Simulation summary

Na2TiN2 (space group P-3m1) / DFT (PBEsol) / elastic stiffness constant C33: 38.42 GPa / elastic stiffness constant C44: 1.56 GPa / Hill-averaged Poisson ratio: 0.302
Ag6Au2Mn (space group P-1, No. 2), under uniaxial strain of +2% in the [100] direction / v2-sregTM / magnetization M: 0.47 Bohr magnetons per atom